DFT results

| Formula | Space group | System | Theory | Result |
|---|---|---|---|---|
| BaSr2O3 | Immm | - | G0W0@r²SCAN | calculated G₀W₀ quasiparticle band gap 4.60 eV |
| In2Te | P-3m1 | (01-12) surface | DFT (r2SCAN) | surface formation energy 0.28 J/m² |
| mullite-type BiMn2O5 | - | - | a learned potential, on slabs that it relaxed and DFT didn't | area-weighted surface energy of the Wulff shape (MLIP-relaxed slabs, no DFT relaxation) 1.06 J/m²; fractional contribution of the dominant facet family to the Wulff surface area, using MLFF-relaxed rather than DFT-relaxed slabs 38 %; flatness of the Wulff construction from slabs optimized with a machine-learned interatomic potential and not with DFT 1.12; elongation of the Wulff construction from slabs optimized with a machine learning interatomic potential but not with DFT 1.39; Wulff shape sphericity (MLIP-relaxed slabs, no DFT relaxation) 0.923 |
| PtBe7Sn8As16 | I-4, #82 | - | r²SCANh | density 5.57 g cm⁻³; signed distance to the hull of all other phases (positive above) 67 meV atom⁻¹ |
| CaAl2P2 | P63/mmc, #194 | - | DFT (r2SCAN) | formation energy from the elements -0.89 eV atom⁻¹ |
| ZrReSi | P-62m, #189 | - | DFT (r2SCAN) | formation energy from the elements -0.83 eV atom⁻¹ |
| SrMgSn(112) | Pnma, #62 | - | DFT (r2SCAN) | surface formation energy 0.74 J/m² |
| Mg4CdSe5 | I-4, #82 | neutral selenium vacancy, Se-rich | r²SCAN+rVV10 | energy of formation 3.84 eV |
| AgZn2InTe4 | I-42m, #121 | - | a learned potential, harmonic, on a structure that the potential relaxed and DFT didn't | lowest Γ-point optical phonon frequency from a machine-learned potential (negative if imaginary) 40 1/cm; ML-potential frequency of the top Gamma-point phonon excluding the LO shift 185 1/cm; minimum phonon frequency over cell-doubling q-points with a machine-learned interatomic potential (negative values denote imaginary frequencies) 32 1/cm; MLIP minimum phonon frequency ω_min (negative if imaginary, otherwise 0) 0 1/cm; upper limit of the phonon spectrum predicted by an ML potential 199 1/cm; first moment of the normalised phonon DOS from a machine-learned potential 118 1/cm |
| Ca5ZnO6 | C2, #5 | - | hybrid DFT (HSE06) | calculated band gap 4.95 eV |
| barium hypomanganate (Ba3Mn2O8) | R-3m, #166 | (01-15)-oriented surface | DFT (r2SCAN) | surface formation energy 0.61 J/m² |
| Sr5CdNb36O96 | C2, #5 | - | DFT (r2SCAN) | total magnetic moment per atom 0.00 μB/atom |
| CaMo2O4 | Fd-3m, #227 | - | r²SCAN+U | modulus of rigidity (G) 25 GPa; E-modulus 72 GPa |
| Ba3Au3Zn | C2/m, #12 | - | DFT (r2SCAN) | modulus of rigidity (G) 12 GPa; E-modulus 33 GPa |
| Pd4GaGe3(011) | Pm, #6 | - | DFT (r2SCAN) | surface formation energy 1.09 J/m² |
| dirubidium tetrathiomolybdate (Rb2MoS4) | Pnma, #62 | - | r²SCANh | calculated min. direct gap 2.38 eV; calculated band gap in the presence of spin-orbit coupling 2.38 eV; density 3.05 g cm⁻³; signed distance to the hull of all other phases (positive above) -60 meV atom⁻¹ |